Calculated properties

GAM predicts that Ga<sub>2</sub>AlN<sub>2</sub>P (Imm2) (remark: without LO-TO splitting) has a top zone-centre optical mode of 617 1/cm. SCAN gives Zr<sub>2</sub>HfS<sub>2</sub>Se<sub>4</sub> (P3m1) (+1.5% biaxial strain parallel to (0001), zero out-of-plane strain) a calculated band-gap energy of 0.85 eV.